When H at the asymmetric 60° grain boundary (-9 3 4)/(-5 -1 20) in C11b MoSi2 (lowest arrangement found, 3.32 solute atoms per nm²) is calculated with GGA-PBEsol (remark: not checked against measurements; the solute changed the boundary's structure), the average segregation energy per impurity atom with respect to its preferred site in bulk MoSi₂ (negative = favourable) is -1.11 eV.